Computed values

At the PBEsol ΔSCF on r2SCAN+rVV10 geometries level, a surface Ga atom (bonded to 3 O, and to O of the adsorbate; 1.1 Å below the adsorbate-free surface's top heavy atom) beside the adsorbed product of the step O-GaMe2* + H2O → O-GaMe(OH)* + CH4 (earlier: GaMe3 binds at O-H and loses Me as CH4) on amorphous InGaZnO4 surface with OH at an areal density of 6.9 nm⁻² (coverage 0.86 per nm²) (remark: its lab check passed, but had no case like this; one small patch, and a learned potential made the glass; the surface is metastable, as it has a lower form; the product may have lower forms) shows a gallium 2p3/2 core-electron binding energy shift (ΔCEBE) from the same level in the substrate of 0.79 eV.